Compound; Case; Functional; Shortest bond from adsorbate N to surface Ru [Å]
atomic N adsorbed on Ru(0001) precovered with 0.6 cymene per nm²; 1.59 nm² cell, cymene: p-cymene; rev-vdW-DF2; 1.91